DFT results

PBEsol+DMFT predicts that Cr substituting for Mg in zinc-blende MgSe in F-43m (3.7% Cr) has a largest local d moment surviving at long times in the paramagnet of 3.917 μB and a maximum instantaneous local moment of a d shell of 3.972 μB.

PBEsol+DMFT predicts that a substitutional Ni impurity at the In site in rocksalt InAs (substitution level 1/16) has a largest local d moment surviving at long times in the paramagnet of 0.045 μB and a maximum instantaneous local moment of a d shell of 1.033 μB.

PBEsol+DMFT gives the (101) surface plane of Sc3CoCu2 in P4/mmm (t_film = 9.0 Å) a largest local d moment surviving at long times in the paramagnet of 0.234 μB, a maximum instantaneous local moment of a d shell of 1.437 μB and an effective mass enhancement of 1.082.

PBEsol+DMFT gives the (100) surface plane of CrRh3 in I4/mmm (t_film = 5.6 Å) a largest local d moment surviving at long times in the paramagnet of 3.814 μB and a maximum instantaneous local moment of a d shell of 4.008 μB.

PBEsol+DMFT predicts that Co5PdCu2O2 in I4/mmm has a largest local d moment surviving at long times in the paramagnet of 1.166 μB, a maximum instantaneous local moment of a d shell of 1.649 μB and an effective mass enhancement of 5.005.

PBEsol+DMFT gives a sheet of Ni2AsSe2 in P63/mmc (1 layer) a largest local d moment surviving at long times in the paramagnet of 0.063 μB, a maximum instantaneous local moment of a d shell of 1.041 μB and an effective mass enhancement of 1.165.

PBEsol+DMFT predicts that a substitutional Pt impurity at the Ge site in hexagonal Mn3Ge in P6_3/mmc (substitution level 1/6) has a largest local d moment surviving at long times in the paramagnet of 3.229 μB and a maximum instantaneous local moment of a d shell of 3.472 μB.

PBEsol+DMFT gives the (010) surface plane of PtNi3 in C2/m (t_film = 3.9 Å) a largest local d moment surviving at long times in the paramagnet of 0.710 μB, a maximum instantaneous local moment of a d shell of 1.050 μB and an effective mass enhancement of 3.255.

PBEsol+DMFT gives a (001) film of CrAl12 (about 8 Å thick) a largest local d moment surviving at long times in the paramagnet of 0.921 μB, a maximum instantaneous local moment of a d shell of 2.181 μB and an effective mass enhancement of 1.319.

PBEsol+DMFT predicts that Mn2CoS3O3 in Cm has a largest local d moment surviving at long times in the paramagnet of 3.119 μB and a maximum instantaneous local moment of a d shell of 3.357 μB.

PBEsol+DMFT gives η-carbide-type Ti3Cu3O a largest local d moment surviving at long times in the paramagnet of 0.295 μB and a maximum instantaneous local moment of a d shell of 1.641 μB.

PBEsol+DMFT gives In2MnZnF6 in Fm-3m a largest local d moment surviving at long times in the paramagnet of 4.908 μB and a maximum instantaneous local moment of a d shell of 4.917 μB.

PBEsol+DMFT gives the (10-10) surface plane of Cs2LiCrBr6 in P-3m1 (t_film = 12.9 Å) a largest local d moment surviving at long times in the paramagnet of 3.161 μB and a maximum instantaneous local moment of a d shell of 3.331 μB.

PBEsol+DMFT predicts that a substitutional Sc impurity at the Y site in perovskite YTiO3 in Pnma (substitution level 1/8) has a largest local d moment surviving at long times in the paramagnet of 0.878 μB and a maximum instantaneous local moment of a d shell of 1.337 μB.

PBEsol+DMFT predicts that a (001) film of NiHfAs2 (about 13 Å thick (on the ordered crystal's own axes)) has a largest local d moment surviving at long times in the paramagnet of 0.098 μB, a maximum instantaneous local moment of a d shell of 1.010 μB and an effective mass enhancement of 1.114.

PBEsol+DMFT gives Sr2Cu3S2O3 in Imm2 a largest local d moment surviving at long times in the paramagnet of 0.028 μB, a maximum instantaneous local moment of a d shell of 0.581 μB and an effective mass enhancement of 1.010.